First-principles data

With r2SCAN meta-GGA, we obtain for substitutional In on the Mg site (InMg) in hexagonal Mg3Pd2AuGa3 in P-62m (1 out of 9) a cell parameter a of 7.386 Å, a lattice parameter c of 3.227 Å, a mean distance between the dopant and its 13 nearest neighbours of 2.983 Å and a ΔV_atom/V_atom of 0.936 %.